Within r²SCAN+U, NiO$_5$Ti$_2$ (C2/c) is found to have a largest sphere-integrated spin magnetisation of 1.69 μ_B and a min E(other magnetic orders) − min E(altermagnetic orders) of -0.8 meV per magnetic atom.
Within r²SCAN, Ir$_7$Ru$_3$ (C2/m) is found to have a Fermi-level density of states of 0.83 per eV per atom.
H$_3$K$_2$O$_8$PSe (Pc) was studied in r²SCAN, where its n-type DOS effective mass equals 0.72 m_0, its effective density of states in the conduction band at 300 K equals 1.5e+19 cm^-3, its energy offset of the second conduction band from the first equals 1.02 eV, its hole eff. mass equals 6.2 m_0, its hole density-of-states effective mass equals 6.4 m_0 and its effective valence band density of states (300 K) equals 4.1e+20 cm^-3.
NbTa$_{14}$Ti (Cmmm) was studied in r²SCAN, where its n(Ti 3d) per atom summed over filled states equals 2.8, its mean energy of the filled titanium 3d states measured from the Fermi level equals -1.27 eV, its n(Ta 5d) per atom summed over filled states equals 4.0, its mean energy of the filled tantalum 5d states measured from the Fermi level equals -1.70 eV, its n(Nb 4d) per atom summed over filled states equals 4.4 and its mean energy of the filled niobium 4d states measured from the Fermi level equals -1.66 eV.